{"compound": "OH-terminated amorphous SiO2 (4.1 OH nm⁻²)", "system": "MoCl5 adsorbed on a full inhibitor layer of phenol (bound by phenol + OH* → C6H5O* + H2O; 4.1 per nm²), less one molecule per cell,, 1.45 nm² supercell", "method": "transition-state theory on rev-vdW-DF2//r2SCAN+rVV10", "remark": "not checked against measurements; one patch of a glass that a learned potential made; the slab has a lower form; with estimated vibrations", "activation energy for molecular desorption from the Arrhenius equation at 400 °C [eV]": 0.47, "decadic logarithm of the molecular desorption rate constant in s⁻¹ at 250 °C": 12.0, "decadic logarithm of the molecular desorption rate constant in s⁻¹ at 400 °C": 13.0}
{"compound": "bare TiN(100) surface", "system": "MoCl5 adsorbed on a full inhibitor layer of p-toluidine (bound by toluidine → C7H8N* + ½ H2; 5.6 per nm²), 1.78 nm² supercell", "method": "transition-state theory on rev-vdW-DF2//r2SCAN+rVV10", "remark": "not checked against measurements; the adsorbed precursor is ionized, so this holds only at about one per cell; with estimated vibrations", "activation energy for molecular desorption from the Arrhenius equation at 400 °C [eV]": 0.86, "decadic logarithm of the molecular desorption rate constant in s⁻¹ at 250 °C": 8.5, "decadic logarithm of the molecular desorption rate constant in s⁻¹ at 400 °C": 10.4, "decadic logarithm of the molecular desorption rate constant in s⁻¹ at 550 °C": 11.5}
{"compound": "bare Ru(10-10)", "system": "MoF6 adsorbed, 0.92 nm² cell", "method": "transition-state theory on optB88-vdW//r2SCAN+rVV10", "remark": "not checked against measurements; its electronic state is in doubt; r2SCAN+rVV10's magnetism here may be an artefact", "activation energy for molecular desorption from the Arrhenius equation at 250 °C [eV]": 2.74, "decadic logarithm of the molecular desorption rate constant in s⁻¹ at 150 °C": -15.0, "decadic logarithm of the molecular desorption rate constant in s⁻¹ at 250 °C": -8.8, "decadic logarithm of the molecular desorption rate constant in s⁻¹ at 350 °C": -4.6, "decadic logarithm of the molecular desorption rate constant in s⁻¹ at 450 °C": -1.5}
{"compound": "clean W(110) surface", "system": "MoCl5 adsorbed on a full inhibitor layer of acetone (bound by acetone → C3H5O* + ½ H2; 4.7 per nm²), 1.48 nm² supercell", "method": "transition-state theory on r2SCAN+rVV10", "remark": "not checked against measurements; each molecule is taken to wait as the bound ion; the adsorbed precursor is ionized, so this holds only at about one per cell; with estimated vibrations", "activation energy for molecular desorption from the Arrhenius equation at 400 °C [eV]": 1.80, "log10 of the desorption prefactor of the molecularly adsorbed species in s⁻¹ at 400 °C": 16.8, "decadic logarithm of the molecular desorption rate constant in s⁻¹ at 250 °C": -0.6, "decadic logarithm of the molecular desorption rate constant in s⁻¹ at 400 °C": 3.3, "decadic logarithm of the molecular desorption rate constant in s⁻¹ at 550 °C": 5.8}